{"compound": "zircon-type ZrSiO4", "system": "fluorine substitutional on oxygen complexed with a vacant silicon site, charge 0, spin 1/2, about Cs symmetry, nucleus: Zr with 8 O at 2.14 to 2.20 Å, 2.16 Å from the atom with the most spin", "method": "DD-PBE0 on HSE06 geometries", "remark": "the isotropic part lacks core polarization", "axial ⁹¹Zr hyperfine coupling b (A∥ = a + 2b) [MHz]": -0.41}
{"compound": "baddeleyite (ZrO2)", "system": "carbon substitutional on oxygen complexed with a silicon substitutional on zirconium, charge -1, spin 1/2, on the O site with 4 Zr at a mean 2.21 Å, about C1 symmetry, nucleus: Zr with 6 O at 2.07 to 2.31 Å and 1 C at 2.57 Å, 2.57 Å from the atom with the most spin", "method": "HSE06", "remark": "this charge is never the stable one; the isotropic part lacks core polarization", "axial ⁹¹Zr hyperfine coupling b (A∥ = a + 2b) [MHz]": -2.49}